ordered Cs1.5K0.5AgSb (Pm, No. 6), neutral point defect V_Sb (9-fold site), supercell size: 32 atoms, reference: pure elements by DFT (LDA) (remark: doubtful: it includes the strain energy of another functional's geometry) -> formation enthalpy 2.70 eV